Calculated properties

HSE06 run on trigonal Ac2NOCl (No. 156), Br at the Cl position (Br_Cl), 1-in-9 replacement finished: substitution energy = 0.44 eV
r2SCAN run on Ba2MnWO6 (I4/mmm), Mo substituting for W, 1 in 4 (remark: not the ground state; doubtful: it includes the strain energy of another functional's geometry) finished: substitution energy = 1.33 eV